According to HISS, a (11-20)-cut slab of AlGa2Ni2 (~8 Å thick, indexed on the ordered crystal's axes) has a density of electronic states g(E) within roughly 0.2 eV on either side of the Fermi level of 0.311 states/eV per atom.
According to r2SCAN+rVV10, CoCrVNb (I4/mmm, tetragonal) (remark: doubtful) has a density of electronic states g(E) within roughly 0.4 eV on either side of the Fermi level of 0.679 states/eV per atom, a spin polarization around the Fermi energy of 63.45 % and a max. atomic spin moment m_s of 1.381 μB.
At the SOGGA level, AuSrP (Immm, orthorhombic) shows a calculated VBM–CBM gap of 0.0 eV.
At the HSE06 level, TiTe4 (P4/mcc, tetragonal) shows a calculated VBM–CBM gap of 0.0 eV.
According to PBEsol, Ag2ThNa2Se4 (C2/m, monoclinic) has a calculated E_g^dir of 0.967 eV.
At the PBEsol level, Mg4HfZr3Ni8 (I4/mmm) shows a density of electronic states g(E) within roughly 0.4 eV on either side of the Fermi level of 0.734 states/eV per atom and a mixing energy relative to MgZrNi2 and MgHfNi2 in the P4/mmm structure of 0.334 meV per atom.
According to PBEsol, a neutral Y vacancy in YZn6Ga2 (P4/mmm) (36-atom cell) (remark: doubtful) has a density of electronic states g(E) within roughly 0.4 eV on either side of the Fermi level of 0.271 states/eV per atom.
At the r²SCAN level, fergusonite NbLuO4 (110) (C2/c, monoclinic) (film 14.0 angstroms in thickness) shows an IP of 5.8 eV.
According to r2SCAN+D3(BJ)-ATM, Al3V5 (100) (I4/mmm, tetragonal) (film 7.3 angstroms in thickness) has a surface energy σ of 2.4 J/m^2.
At the r²SCAN level, GeSiO4 (001) (P-42_1m, tetragonal) (film 16.8 angstroms in thickness) shows an IP of 6.6 eV.
At the HSE06 level, TiY2CaP4 (P2/m, monoclinic) shows a density of electronic states g(E) within roughly 0.4 eV on either side of the Fermi level of 0.118 states/eV per atom.
At the r²SCAN level, NiIr4Ru4 (001) (I4/mmm, tetragonal) (film 5.6 angstroms in thickness) shows an average nearest-neighbor distance ⟨d_NN⟩ of 2.569 angstrom, a slab thickness between the outermost nuclei of 3.624 angstrom and a minimum interatomic distance of 2.544 angstrom.